Calculated properties

| compound | system | functional | shortest nitrogen bond at the most stable domain-wall position [Å] | net Bader charge of N at its preferred position at the wall [e] | minimum N bond length in the lower-energy domain [Å] | net atomic charge of N from Bader analysis, preferred domain [e] |
|---|---|---|---|---|---|---|
| N substituting for O at the 180° domain wall on (010) in ferroelectric orthorhombic (Pca2_1) HfO₂ | with the tetragonal pattern kept and the polar layers in register, at -2% biaxial strain across the polar axis, charge -1, defect at (0.25, 0.75, 0.25) of the non-polar parent's cell, 3-fold O site, one defect per 52 Å² of wall | r2SCAN+rVV10 | 2.05 | -1.77 | 1.97 | -1.70 |